Simulation summary

Q: What does r2SCAN+rVV10 give for layered hexagonal (held flat) AlN with Mg on 4.17% of the cation sites and Ge on 4.17% of the cation sites (stress-free, one quasi-random Al44Mg2Ge2N48 cell) (remark: not checked against measurements)?
A: The energy referenced to the wurtzite polymorph is 227.9 meV per formula unit.